DFT results

| Crystal | Case | Method | Remark | ΔE_B(Si 2p) referenced to the mean E_B inside the Si without the defect [eV] |
|---|---|---|---|---|
| SiO₂-covered Si(001) (model #3) | Si atom (bonded to 1 O at 1.61 Å, 1 F at 1.62 Å and 2 Si at 2.30 to 2.31 Å; bonded to the added F; 2.6 Å into the Si from the interface) at a regular Si-Si bond with added 2 F (charge 0; 0.6 Å into the Si from the interface) in a stack | HSE06 ΔSCF | atoms' shifts narrowly missed their lab check; one small model of the interface; atoms move off their sites; the frozen core made Si's shifts 12% too large in test molecules | 1.75 |